Within harmonic transition-state theory on r2SCAN+rVV10//rev-vdW-DF2, Ru(dmbd)(CO)3(ads) → Ru(CH3C(CH2)C(CH2)CH2)(CO)3(ads) + H(ads) on Ru(10-15) bearing 5.9 NH per square nanometre (1.69 nm² cell, dmbd: 2,3-dimethylbutadiene) (remark: the same calculation in rev-vdW-DF2 missed its lab check on clean surfaces' barriers; the layer rearranges into a higher form than its reference, and a lower one may exist; an adsorbed state may be short-lived; the barrier may be far too high, as the path may not begin at the reactant's lowest pose; the search may have missed a lower arrangement of the layer; may be too fast, as any rise to the separated fragments isn't counted; further bonds break past the saddle) is found to have a log10 k_fwd (s⁻¹) at 200 °C of 10.8, a log10 k_fwd (s⁻¹) at 300 °C of 11.1 and a log10 k_fwd (s⁻¹) at 400 °C of 11.4.
the reaction CH3CH* + O* → CH3C* + OH* on Rh(100) was studied in harmonic transition-state theory on rev-vdW-DF2 (remark: this method missed its lab check on barriers), where its base-10 logarithm of the per-site forward rate constant in s⁻¹ at 200 °C and unit coverages equals 6.2, its base-10 logarithm of the per-site forward rate constant in s⁻¹ at 300 °C and unit coverages equals 7.3, its base-10 logarithm of the per-site forward rate constant in s⁻¹ at 400 °C and unit coverages equals 8.0 and its log10 of the reverse rate constant in s⁻¹ at 300 °C, per site at unit coverages equals 0.3.
the reaction Ir(MeCp)(chd)* → Ir(cyclo[C(CH2)CHCHCHCH])(chd)* + H* on Ir(211) precovered with 7.7 NH per nm² (1.82 nm² cell, chd: 1,3-cyclohexadiene) was studied in harmonic transition-state theory on RPBE//rev-vdW-DF2 (remark: an adsorbate's ring lies on the surface, and has nearly left its metal; may be too fast, as any rise to the separated fragments isn't counted; the reactant is unbound in this method, so this means little), where its log10 k_fwd (s⁻¹) at 200 °C equals 2.2, its log10 k_fwd (s⁻¹) at 300 °C equals 4.1 and its log10 k_fwd (s⁻¹) at 400 °C equals 5.4.